With PET-OMat-S (machine-learned potential), we obtain for FeMn3La4Si4 (No. 121) a bulk modulus of 26 GPa. With MACE-MPA-0 (machine-learned potential), we obtain for Hf5CN4 (No. 71) a bulk modulus of 286 GPa.